First-principles data

1. (CH3)2NNH2* → N(CH3)2* + NH2* on CO/Mo(110) (CO precoverage = 10.7 nm⁻²), A = 1.12 nm²: rev-vdW-DF2 (remark: this method missed its lab check on clean surfaces' barriers) activation barrier from the adsorbed reactant 0.90 eV, energy of the transition state less that on the clean surface, both relative to the gas 1.28 eV
2. amorphous In-Ga-Zn oxide (In:Ga:Zn = 5:1:3), O atom (bonded to 2 In and 1 Zn; to 3 In and 1 Zn without the defect; 2.40 Å from the defect) at interstitial H (charge -1; as a hydroxyl; nearest metals In at 2.3 Å, Zn at 2.5 Å, In at 2.5 Å, In at 2.7 Å and Zn at 3.0 Å): LAK on r2SCAN geometries (remark: such values missed their lab check; a learned potential made the glass; metals trap two of the electrons, and in HSE06 such forms are almost never as stable as charge +1; includes a lasting rearrangement of the glass) quadrupole coupling C_Q of ¹⁷O 4.31 MHz
3. single cobalt adatom on a bare InP(110) surface: rev-vdW-DF2 (remark: the same calculation in r2SCAN+rVV10 missed its lab check on metal adatoms; a lower site was missed; the adatom is metastable, as it's lower once it enters or rearranges the surface; it lies within the top layers, so is no ordinary adatom) adsorption energy from the free atom (negative if bound) -3.102 eV
4. 3C-SiC (F-43m), Ag on Si's site, net spin 2 μB at charge +1 and 3 μB at charge 0: DFT (r2SCAN) (remark: the carrier changes its orbital on the way; such barriers missed their lab check, and real ones can be far lower) classical capture barrier from the configuration-coordinate curves (electron capture at charge +1) 2.22 eV, Marcus capture barrier (hole capture at charge 0) 0.00 eV